DFT results

NiPu2O8 (C2/m) was studied in r2SCAN, where its me* along b equals 1.6 m_0, its me* (8° from [101]) equals 1.8 m_0 and its me* (25° from [10−1]) equals 3.3 m_0.